Computed values

According to DFT (r2SCAN), an O atom (bonded to 3 In; 3.21 Å from the defect) at an O vacancy holding one H (charge -1; as H on metal; the missing O was bonded to 3 In and 1 Zn; nearest metals Zn at 1.6 Å, In at 2.0 Å, In at 2.3 Å, In at 2.5 Å and Ga at 3.6 Å) in amorphous InGaZnO4 (remark: such values missed their lab check; a learned potential made the glass; metals trap two of the electrons, and in HSE06 such forms are almost never as stable as charge +1) has a quadrupole coupling C_Q of ¹⁷O of 4.91 MHz and a field-gradient asymmetry η of 0.31.
At the transition-state theory on ωB97M-V//r2SCAN+rVV10 level, isopropoxodimethylaluminium adsorbed on amorphous Al2O3 with 7.2 OH per nm² (1.11 nm² cell, gas at 10 Pa) (remark: not checked against measurements; includes a surface proton's move; one patch of a glass that a learned potential made; the slab has a lower form) shows a log10 of the equilibrium fractional coverage by the intact molecule, ignoring reactions (250 °C) of 0.0.
According to ωB97M-V//ωB97X-D3(BJ), gaseous WCl5(NHMe2) (name: pentachloro(dimethylamine)tungsten) (remark: not checked against measurements; far from the other functionals) has a vertical ionization energy of 8.42 eV and an adiabatic ionization energy of 8.24 eV.
According to rev-vdW-DF2, the reaction Ru(acac)* + O* → Ru(CH3C(O)CHC(CH2)O)* + OH* on Ru(0001) (acac: acetylacetonate) has a C-H distance in the transition state (breaking bond) of 1.55 Å, a H-O distance in the transition state (forming bond) of 1.13 Å, a magnitude of the transition state's imaginary frequency (rigid slab) of 787 cm-1, a net Bader charge on the adsorbate in the transition state of -0.88 e and a zero-point correction to the forward barrier of -0.16 eV.
According to PBEsol on rescaled r2SCAN geometries, a free-standing 0.6 nm diameter [100] nanowire of copper dialuminide (space group I4/mcm) (12 atoms/cell, cell formula Al8Cu4, 300 K, I ∥ wire axis) (remark: not checked against measurements; partly reconstructed from the ideal cut) has a ballistic conductance (Fermi level shifted by -0.2 eV) of 3.11 G₀, a ballistic conductance (Fermi level shifted by -0.1 eV) of 3.36 G₀, a ballistic conductance (Fermi level shifted by +0.1 eV) of 3.09 G₀ and a ballistic conductance (Fermi level shifted by +0.2 eV) of 3.89 G₀.
According to HSE06-D3(BJ)//r2SCAN+rVV10, the reaction O-H* + Hf(NMe2)4 → O-Hf(NMe2)3* + HNMe2 (Hf(NMe2)4 = tetrakis(dimethylamido)hafnium) at a full inhibitor layer of butylphosphonic acid (bound by BuPO3H2 + OH* → PC4H10O3* + H2O; 3.4 per nm²), less one molecule per cell, on a-SiO2 with a surface OH coverage of 4.1 per nm² (in-plane cell area 1.45 nm²) (remark: not checked against measurements; one patch of a glass that a learned potential made; the slab has a lower form) has a reaction energy (from the separated reactants to the adsorbed products) of -1.04 eV.
At the DFT-PBEsol level, the step along [1-10] on the (110) surface of tungsten disilicide (C11b structure, unreconstructed, one layer high, from the vicinal (2 2 -1) surface with terraces 15.6 Å wide, second lowest-energy edge termination in PBEsol at midway chemical potentials, whose least coordinated atom is Si with 5 neighbours, stoichiometric) (remark: such dipoles came out smaller than the few measured ones) shows a step dipole moment per period (positive if it lowers the work function) of -0.215 D.
At the DFT-PBEsol level, polar orthorhombic Hf0.5Zr0.5O2 (space group 29) with cation-site La at 6.25% and compensating O vacancies on 1.56% of the O sublattice (coherently strained (111) film, +3% biaxial, disorder represented by one Hf15Zr15La2O63 quasirandom cell, single ferroelectric domain, 1-axis long, 3-axis parallel to the fluorite-referenced polarization) (remark: not checked against measurements) shows an elastic constant C11 of 187 GPa, an elastic constant C22 of 298 GPa, an elastic constant C33 of 315 GPa, an elastic constant C23 of 80 GPa, an elastic constant C13 of 39 GPa and an elastic constant C12 of 43 GPa.
At the PBEsol on rescaled r2SCAN geometries (VASP) level, Al on In's site at the intrinsic stacking fault on (111) in InSb (space group F-43m) (charge 0) (remark: not checked against measurements) shows a segregation energy (on the site nearest the fault plane, negative if bound) of 0.010 eV and a segregation energy (on the lowest site near the fault, negative if bound) of 0.001 eV.
At the RPBE level, a lone Rh adatom on an Au-doped Rh(111) surface (1/4 of top-layer sites substituted) (remark: not checked against measurements; functionals disagree on its spin; the added element's arrangement is assumed) shows a hopping diffusion barrier in the easiest direction of 0.663 eV.
At the DFT (r2SCAN) level, interstitial W in Ta2C (space group P-3m1) (remark: not checked against measurements) shows a solution energy (against bulk W) of 8.35 eV.
According to DFT (r2SCAN), CaPdPb (space group P-62m) (r2SCAN-relaxed structure) has a ballistic conductance per area (across the (0001) plane) of 0.360 ×10¹⁵ S/m², a ballistic conductance per area (across the (10-10) plane) of 0.322 ×10¹⁵ S/m², a ballistic conductance per area (across the (11-20) plane) of 0.325 ×10¹⁵ S/m² and a ballistic conductance per area (across the (10-11) plane) of 0.383 ×10¹⁵ S/m².
At the CCSD(T)//ωB97X-D3(BJ) level, the gas-phase dissociative electron attachment e⁻ + SiCl(OEt) → Si(OEt) + Cl⁻ (remark: not checked against measurements) shows a thermochemical threshold energy at 0 K of 1.10 eV.
According to DFT-PBEsol, a MgO/BeO superlattice (rock salt, (111) orientation) (4 and 2 cation planes in turn, stress-free, space group Cm, pseudocubic axes a ≤ b ≤ c, single domain at 0 K and fixed strain) (remark: not checked against measurements; the rock-salt cell is partly reconstructed; functionals give different space groups; r2SCAN+rVV10 misses the rise in permittivity seen in real (Be,Mg)O films) has a permittivity between fields of ±1 MV/cm (normal to the layers) of 10.2, a polarization induced by 1 MV/cm (normal to the layers) of 0.81 μC/cm² and an energy density stored at 1 MV/cm (normal to the layers) of 0.41 J/cm³.
According to PBE0-D3(BJ), the gas-phase reaction AlCl2(OPh) → AlCl2 + OPh (remark: not checked against measurements) has a bond dissociation enthalpy at 298 K of 378.1 kJ/mol and a reaction entropy at 298 K and 1 bar of 168 J/(mol K).
At the r2SCAN molecular dynamics level, one impact of a neutral 25 eV Ar atom on fluorinated (-111) facet of m-HfO2 carrying 18.3 F per nm² (normal incidence, impact parameters 1.14 Å to F (1.0 Å above the surface) and 1.30 Å to Hf (0.5 Å below), slab at 0 K, depth measured from the topmost host atom, positive inward) (remark: one trajectory, not a mean) shows a distance from the projectile to its nearest atom (at 37.3 fs) of 2.00 Å, a distance from the projectile to its nearest atom (at 56.1 fs) of 2.26 Å, a distance from the projectile to its nearest atom (at 98.1 fs) of 2.43 Å, a distance from the projectile to its nearest atom (at 116.1 fs) of 2.59 Å, a distance from the projectile to its nearest atom (at 134.1 fs) of 2.90 Å and a distance from the projectile to its nearest atom (at 170.1 fs) of 3.53 Å.
According to PBEsol on HSE06 geometries, the (O_C + H_i) complex in 4H-silicon carbide (polytype: 4H, site: C (k), charge: 0, electron spin: 1/2, defect point group: ~C1) (remark: this charge is never the stable one) has a net spin on all the C atoms of 0.23 electrons, a net spin on all the H atoms of 0.07 electrons, a net spin on all the O atoms of 0.05 electrons and a net spin on all the Si atoms of 0.65 electrons.
At the rev-vdW-DF2 on r2SCAN+rVV10 geometries level, the reaction Si-N + H2 → Si-H + H-N of one molecule with one Si-N bond in Si-rich a-SiN:H with 13 at.% H (Si52N56H16 model) (attack on the Si of an SiN4 unit at one 1.85 Å bond chosen for a low saddle point, leaving N shared by 3 Si at 110° and 131° to that bond) (remark: not checked against measurements; the glass is a bond-switching model) shows an energy of the molecule beside the bond before it reacts (relative to the free gas and the empty glass) of -0.12 eV.
According to HSE06 on r2SCAN geometries, a Zn atom (bonded to 4 O at 1.90 to 2.04 Å) in amorphous In-Ga-Zn oxide (In:Ga:Zn = 2:1:2) (defect-free, quenched sample 3) (remark: such values missed their lab check; a learned potential made the glass) has a quadrupole coupling C_Q of ⁶⁷Zn of -18.7 MHz.
At the harmonic transition-state theory on optB88-vdW//rev-vdW-DF2 level, the reaction Mo((CH3)3CN)(N(CH3)2)2* → Mo((CH3)3CN)(N(CH3)2)* + N(CH3)2* on Si-terminated hexagonal MoSi2(10-11) (remark: the same calculation in rev-vdW-DF2 missed its lab check on barriers; only an estimate, as no saddle converged) shows a log10 of the forward rate constant in s⁻¹ (200 °C) of 9.4, a log10 of the forward rate constant in s⁻¹ (300 °C) of 10.1, a log10 of the forward rate constant in s⁻¹ (400 °C) of 10.5 and a log10 of the backward rate constant in s⁻¹ (300 °C, per site at unit coverages) of 4.9.
According to dielectric-dependent range-separated hybrid r2SCAN, free-standing 1T-HfS2 monolayer with S at the Hf site (remark: one charge is never the lowest in HSE06 (negative U); a charge is only barely stable; such values missed their lab check) has a transition level above valence band (0/-1) of 2.27 eV, a transition level below conduction band (0/-1) of 0.79 eV, a transition level relative to the vacuum level (0/-1) of -5.23 eV, a transition level above valence band (-1/-2) of 2.33 eV, a transition level below conduction band (-1/-2) of 0.73 eV and a transition level relative to the vacuum level (-1/-2) of -5.17 eV.
At the RPBE on r2SCAN+rVV10 geometries level, Pt single atom on free-standing graphene with a V_C defect whose 3 nearest-neighbour atoms are substituted by N (remark: the same calculation in r2SCAN+rVV10 missed its lab check) shows a binding energy (at its deepest site, against the free atom, positive if bound) of 2.19 eV, an energy relative to the free atom (at the transition state for passing through) of 0.15 eV, an energy relative to an adatom on the pristine sheet (at its deepest site) of -1.10 eV and an energy relative to an adatom on the pristine sheet (at the transition state for passing through) of 1.24 eV.
According to ωB97X-D3(BJ), the gas-phase reaction HfCpCl3 + SiH(OSiH3)3 → HfHCl3 + Si(OSiH3)3(cyclo[CHCHCHCHCH]) (second reactant: a molecular model of a hydride; surface modeled: silica) has a reaction entropy at 298 K and 1 bar of -1.9 J/(mol K) and a zero-point contribution to the reaction enthalpy of -8.1 kJ/mol.
At the B2GP-PLYP-D3(BJ)//ωB97X-D3(BJ) level, the gas-phase dissociation OsH4 → OsH3 + H (remark: not checked against measurements) shows a bond dissociation energy at 0 K of 2.91 eV.